At the Boltzmann transport at a constant relaxation time (r2SCAN's bands fitted to HSE06's, with spin-orbit coupling) level, InScSe2 [R-3m, #166] (temperature: 600, bands: hse06, doping: 19) shows a Seebeck coefficient with 10¹⁹ holes per cm³ at 600 K from the bands alone of 212 μV/K, a conductivity mass with 10¹⁹ holes per cm³ at 600 K of 0.22 mₑ, a complexity factor with 10¹⁹ holes per cm³ at 600 K of 1.2, a peak power factor with holes at 600 K for 10 fs of 6.6 μW/(cm K²), a peak power factor with holes at 600 K for 10 fs along the best axis of 12.5 μW/(cm K²) and a ratio of the best axis's peak power factor with holes at 600 K to the worst axis's at that doping of 3.4. According to Boltzmann transport at a constant relaxation time (r2SCAN's bands fitted to HSE06's, with spin-orbit coupling), MoTe2 [P63/mmc] (temperature: 600, bands: hse06, doping: 19) has a Seebeck coefficient with 10¹⁹ holes per cm³ at 600 K from the bands alone of 496 μV/K, a conductivity mass with 10¹⁹ holes per cm³ at 600 K of 1.30 mₑ, a complexity factor with 10¹⁹ holes per cm³ at 600 K of 2.5, a peak power factor with holes at 600 K for 10 fs of 41.6 μW/(cm K²), a peak power factor with holes at 600 K for 10 fs along the best axis of 57.5 μW/(cm K²) and a ratio of the best axis's peak power factor with holes at 600 K to the worst axis's at that doping of 5.6. At the Boltzmann transport at a constant relaxation time (r2SCAN's bands fitted to HSE06's, with spin-orbit coupling) level, AlAgSi2As4 [I-4, #82] (temperature: 600, bands: hse06, doping: 19) shows a Seebeck coefficient with 10¹⁹ holes per cm³ at 600 K from the bands alone of 439 μV/K, a conductivity mass with 10¹⁹ holes per cm³ at 600 K of 0.59 mₑ, a complexity factor with 10¹⁹ holes per cm³ at 600 K of 4.1, a peak power factor with holes at 600 K for 10 fs of 58.3 μW/(cm K²), a peak power factor with holes at 600 K for 10 fs along the best axis of 59.9 μW/(cm K²) and a ratio of the best axis's peak power factor with holes at 600 K to the worst axis's at that doping of 1.1. According to Boltzmann transport at a constant relaxation time (r2SCAN's bands fitted to HSE06's, with spin-orbit coupling), CdSbAs [I212121, #24] (temperature: 600, bands: hse06, doping: 19) has a Seebeck coefficient with 10¹⁹ holes per cm³ at 600 K from the bands alone of 265 μV/K, a conductivity mass with 10¹⁹ holes per cm³ at 600 K of 0.32 mₑ, a complexity factor with 10¹⁹ holes per cm³ at 600 K of 1.3, a peak power factor with holes at 600 K for 10 fs of 30.6 μW/(cm K²), a peak power factor with holes at 600 K for 10 fs along the best axis of 37.2 μW/(cm K²) and a ratio of the best axis's peak power factor with holes at 600 K to the worst axis's at that doping of 1.4. At the Boltzmann transport at a constant relaxation time (r2SCAN's bands fitted to HSE06's, with spin-orbit coupling) level, ordered RuGe0.5Si0.5 [P21, #4] (temperature: 600, bands: hse06, doping: 19) shows a Seebeck coefficient with 10¹⁹ holes per cm³ at 600 K from the bands alone of 398 μV/K, a conductivity mass with 10¹⁹ holes per cm³ at 600 K of 1.46 mₑ, a complexity factor with 10¹⁹ holes per cm³ at 600 K of 2.7, a peak power factor with holes at 600 K for 10 fs of 37.1 μW/(cm K²), a peak power factor with holes at 600 K for 10 fs along the best axis of 39.7 μW/(cm K²) and a ratio of the best axis's peak power factor with holes at 600 K to the worst axis's at that doping of 1.1. At the Boltzmann transport at a constant relaxation time (r2SCAN's bands fitted to HSE06's, with spin-orbit coupling) level, MgBa3Te2S3 [P63/m, #176] (temperature: 600, bands: hse06, doping: 19) shows a Seebeck coefficient with 10¹⁹ holes per cm³ at 600 K from the bands alone of 439 μV/K, a conductivity mass with 10¹⁹ holes per cm³ at 600 K of 0.94 mₑ, a complexity factor with 10¹⁹ holes per cm³ at 600 K of 2.3, a peak power factor with holes at 600 K for 10 fs of 20.1 μW/(cm K²), a peak power factor with holes at 600 K for 10 fs along the best axis of 59.7 μW/(cm K²) and a ratio of the best axis's peak power factor with holes at 600 K to the worst axis's at that doping of 141.1. According to Boltzmann transport at a constant relaxation time (r2SCAN's bands fitted to HSE06's, with spin-orbit coupling), NbTlS3 [Pnma, #62] (temperature: 600, bands: hse06, doping: 19) has a Seebeck coefficient with 10¹⁹ holes per cm³ at 600 K from the bands alone of 433 μV/K, a conductivity mass with 10¹⁹ holes per cm³ at 600 K of 1.16 mₑ, a complexity factor with 10¹⁹ holes per cm³ at 600 K of 1.4, a peak power factor with holes at 600 K for 10 fs of 16.9 μW/(cm K²), a peak power factor with holes at 600 K for 10 fs along the best axis of 27.6 μW/(cm K²) and a ratio of the best axis's peak power factor with holes at 600 K to the worst axis's at that doping of 6.0.